First-principles data

We ran DFT-r2SCAN on an In atom (with a share of the trapped electrons; neighbours O at 2.16, 2.17, 2.22, 2.26 and 2.30 Å; nearest metal In at 3.03 Å; 1.9 Å from the defect) at an O vacancy with one H 2.4 Å away (charge -1; as H on metal; the missing O was bonded to 3 In and 1 Ga; the metals nearest to the vacant site are Ga at 1.4 Å, In at 1.9 Å, In at 2.1 Å, In at 2.5 Å and Ga at 3.4 Å) in a-InGaZnO4 (remark: not checked against measurements; a learned potential made the glass; it may ionize in a larger cell; metals trap two of the electrons, and in HSE06 such forms are almost never as stable as charge +1; without the cell's charged background, about 0.2 eV higher per unit of positive charge; with the core hole its sign may differ) and found that its initial-state ΔBE(In 1s) vs. the In mean in the defect-free film is 0.24 eV and its initial-state chemical shift of the In 1s XPS binding energy from the same atom's defect-free value is 0.36 eV.

When an N atom (in F2N; bonded to 2 F, and to Ge of the surface) of reacted NF3 (split into F2N (on Ge) and F (on Si)) on OH/H-terminated Si0.5Ge0.5(100) (OH on Si and H on Ge of each dimer, alternating sides along the row) (surface coverage 0.82 nm⁻²) is calculated with r²SCAN ΔSCF on r²SCAN+rVV10 geometries (remark: not checked against measurements; one random arrangement of the alloy; other products may be lower), the N 1s XPS shift due to initial-state effects, relative to N with 3 bonded F neighbors in NF3 vapor is -4.16 eV.

When aluminum substituting for gallium near the interface of amorphous Al2O3 on amorphous InGaZnO4 (site in the amorphous InGaZnO4 film, 6.3 Å off interface 1, CN = 4 (O)) is calculated with TASK (remark: one site in one model; shallow levels aren't counted), the stable charge state across the a-InGaZnO4 band gap is 0.00 e.

When the etch step (*N)SiF3 + HF(g) + NH3(g) → *NH + NH3(g) + SiF4(g) (HF breaking the last Si-N back bond, with NH3 as the proton's relay; once the site has reacted with 2 HF) on β-Si3N4(0001) with 6.0 F and 6.0 NH per nm² (1.50 nm² cell) is calculated with RPBE//r²SCAN+rVV10 (remark: r2SCAN+rVV10 missed its lab check on barriers), the barrier height ΔE‡ above the adsorbed pre-reaction complex is 1.25 eV, the barrier height relative to the separated reactants is 0.62 eV, the reverse barrier from the adsorbed products is 1.82 eV and the overall E_a (max. rise from any state to a later one, incl. desorption) is 1.25 eV.

When free-standing porous graphene (one hexagon of six atoms removed, all 6 edge atoms singly H-terminated) with one NO molecule on it is calculated with RPBE-D3(0) on r²SCAN+rVV10 geometries (remark: r2SCAN+rVV10 missed its lab check on the few such cases measured), the physisorption energy E_phys (negative if exothermic) is -0.182 eV.

We ran r²SCAN+rVV10 on P42/nmc tetragonal HfO2:(Y,H), Y on 6.25% of cation sites, H on 3.12% of anion sites (zero external stress, random alloy modelled by one Hf30Y2O62H2 SQS) and found that its effective coordination number of H is 2.7 and its average bond distance of H to its bonded neighbors is 2.103 Å.

When atomic Ta adsorbed on Si-terminated TaSi2(10-12) precovered with 2.6 SiCl per nm² (1.53 nm² cell) is calculated with rev-vdW-DF2, the net adsorbate charge (Bader partitioning of the electron density) is 0.65 e, the Δφ on adsorption is -0.20 eV and the highest harmonic vibrational frequency of the adsorbate is 161 cm-1.

When the gas-phase reaction Ir(hfac)(CO)2 + NH3 → IrH(hfac)(NH2)(CO)2 (hfac: hexafluoroacetylacetonate) is calculated with r²SCAN-D4//ωB97X-D3(BJ) (remark: the same calculation in ωB97M-V missed its lab check on transition metals' reaction enthalpies), the ΔH_rxn at 298 K is 34.0 kJ/mol.

When Br on Te's site in zinc-blende CdTe (F-43m) (with the pure elements as reservoirs) is calculated with DFT-HSE06 (remark: not checked against measurements), the energy of defect formation with the Fermi level at the gap centre is -0.32 eV, the stable charge state q at midgap E_F is 1 e and the ΔE_f(q = +1) with the Fermi energy at the VBM is -1.11 eV.

We ran r²SCAN+rVV10//rev-vdW-DF2 on HI adsorbed on (110)-oriented Mo precovered with ethylbenzene at 1.7 × 10¹⁴ molecules/cm² (1.75 nm² cell, PhEt: ethylbenzene) (remark: the same calculation in rev-vdW-DF2 missed its lab check on clean surfaces; an adsorbed state may be short-lived; the search may have missed a lower arrangement of the layer; the clean surface's cell may differ in width) and found that its change in adsorbate binding energy from the clean surface (positive = weakened, negative = strengthened) is 0.07 eV.

We ran rev-vdW-DF2 on the band of the rock of CH2 bonded to C and Si (mixed with the rock of CH3 bonded to C; rock of CH2 bonded to two C; one mode per cell) at the reacting site before the step O-H* + O-Si(nPr)Cl2* → (O)2Si(nPr)Cl* + HCl (earlier: Si(nPr)Cl3 binds at O-H and loses Cl as HCl) on amorphous SiO2 with 4.1 OH per nm² (1.5 nm² cell) (remark: such values missed their lab check in r2SCAN+rVV10; one small patch, and a learned potential made the glass) and found that its ω_harm is 789 cm-1.

When polar Pca2₁ ZrO2 with cation-site fractions of 6.25% Mg and 12.5% Nb (zero external stress, single Zr26Nb4Mg2O64 SQS cell, lowest-lying free (unconstrained) switching path found, 32-f.u. cell) is calculated with DFT-r2SCAN (remark: not checked against measurements), the ferroelectric switching barrier is 26.1 meV per formula unit.